First-principles data

## orthorhombic Cr5Co intermetallic (Cmmm, No. 65)
r²SCAN results
remark: doubtful
electronic DOS in a window of about ±0.2 eV centered on the Fermi energy: 0.524 states/eV per atom
spin polarisation near the Fermi level: 66.08 %
maximum site-projected spin moment: 2.074 μ_B

## SrAg2GaS4, (100) film, about 10 Å thick (on the ordered crystal's own axes), with Te for the outermost S
r²SCAN results
electronic DOS in a window of about ±0.2 eV centered on the Fermi energy: 0.548 states/eV per atom

## monoclinic HfNb2Sn intermetallic (P21/m, No. 11), (100) slab, 12.7 Å thin film
SOGGA results
electronic DOS in a window of about ±0.2 eV centered on the Fermi energy: 0.942 states/eV per atom

## trigonal Sn2Zr4CN (P-3m1, No. 164)
LDA results
electronic DOS in a window of about ±0.2 eV centered on the Fermi energy: 0.414 states/eV per atom

## orthorhombic Mg3PdAu intermetallic (Cmcm, No. 63), (110) slab, 9.0 Å thin film
PBEsol results
remark: doubtful
electronic DOS in a window of about ±0.2 eV centered on the Fermi energy: 0.424 states/eV per atom

## tetragonal TiAl intermetallic (I41/amd, No. 141), (001) slab, 6.6 Å thin film
r²SCAN results
electronic DOS in a window of about ±0.2 eV centered on the Fermi energy: 0.923 states/eV per atom

## monoclinic VHf2S2Se4 (Cm, No. 8), ultrathin sheet, 2L
rev-vdW-DF2 results
electronic DOS in a window of about ±0.2 eV centered on the Fermi energy: 0.497 states/eV per atom
spin polarisation near the Fermi level: 83.95 %
maximum site-projected spin moment: 1.156 μ_B

## orthorhombic Au6CuAl2 intermetallic (Fmmm, No. 69), (001) slab, 12.4 Å thin film
PBEsol results
remark: doubtful
electronic DOS in a window of about ±0.2 eV centered on the Fermi energy: 0.321 states/eV per atom

## ZrTi2V2N5 (I4/mmm)
SG4 results
electronic DOS in a window of about ±0.2 eV centered on the Fermi energy: 0.576 states/eV per atom

## La2Au (Pnma), (001) surface, 9.4 Å film
r2SCAN+SOC results
electronic DOS in a window of about ±0.2 eV centered on the Fermi energy: 1.180 states/eV per atom

## tetragonal Co2Pt intermetallic (I4/mmm, No. 139), (110) slab, 5.6 Å thin film
r²SCAN results
electronic DOS in a window of about ±0.2 eV centered on the Fermi energy: 0.821 states/eV per atom
spin polarisation near the Fermi level: -66.98 %
maximum site-projected spin moment: 2.177 μ_B

## tetragonal OsO2Cl2 (I4/mmm, No. 139), ultrathin sheet, 1L
LDA results
remark: doubtful
electronic DOS in a window of about ±0.2 eV centered on the Fermi energy: 1.078 states/eV per atom
maximum site-projected spin moment: 0.001 μ_B

## monoclinic Ca3PdCu intermetallic (P21/m, No. 11), (010) slab, 4.2 Å thin film
PBEsol results
electronic DOS in a window of about ±0.2 eV centered on the Fermi energy: 0.654 states/eV per atom

## tetragonal SrTaIr2Al intermetallic (I-4m2, No. 119), (100) slab, 8.4 Å thin film
r²SCAN results
electronic DOS in a window of about ±0.2 eV centered on the Fermi energy: 0.718 states/eV per atom

## rhombohedral zirconium zinc nitride Zr2ZnN (R-3m, No. 166), (11-20) slab, 6.5 Å thin film
HISS+SOC results
electronic DOS in a window of about ±0.2 eV centered on the Fermi energy: 0.509 states/eV per atom

## Heusler AlPd2Hf, (110) slab, 4.5 Å thin film
PBEsol results
electronic DOS in a window of about ±0.2 eV centered on the Fermi energy: 0.957 states/eV per atom

## orthorhombic HgCu2GeS2Te2 (Fmm2, No. 42)
SG4 results
electronic DOS in a window of about ±0.2 eV centered on the Fermi energy: 0.116 states/eV per atom

## Ca3Mg2Al intermetallic, (110) surface slab, ca. 11 Å thick, outermost calcium exchanged for strontium
r²SCAN results
electronic DOS in a window of about ±0.2 eV centered on the Fermi energy: 0.760 states/eV per atom

## YNi2Zn4 intermetallic, (100) surface slab, ca. 10 Å thick, in the ordered crystal's own setting
LDA results
electronic DOS in a window of about ±0.2 eV centered on the Fermi energy: 0.569 states/eV per atom

## tetragonal YTi2Al4 intermetallic (I4/mmm, No. 139)
PBEsol results
electronic DOS in a window of about ±0.2 eV centered on the Fermi energy: 1.030 states/eV per atom
shear modulus (VRH average): 65.45 GPa
Hill Young's modulus EH: 161.3 GPa
C11: 172.7 GPa
C12: 79.89 GPa
C13: 62.34 GPa

## orthorhombic lanthanum gallium telluride La2GaTe (Cmcm, No. 63), (001) slab, 8.7 Å thin film
PBEsol results
electronic DOS in a window of about ±0.2 eV centered on the Fermi energy: 0.911 states/eV per atom

## ZrAu2, (110) film, about 10 Å thick, with Cd for the outermost Au
WC results
electronic DOS in a window of about ±0.2 eV centered on the Fermi energy: 0.853 states/eV per atom

## WAl intermetallic, (001) surface slab, thickness ≈ 12 Å, indexed as {100} in the underlying cubic cell, Pt substituted for the outermost Al
r²SCAN results
electronic DOS in a window of about ±0.2 eV centered on the Fermi energy: 0.625 states/eV per atom

## tetragonal Mg4AgGa5 intermetallic (P4/mmm, No. 123), (110) slab, 6.3 Å thin film
PBEsol results
electronic DOS in a window of about ±0.2 eV centered on the Fermi energy: 0.449 states/eV per atom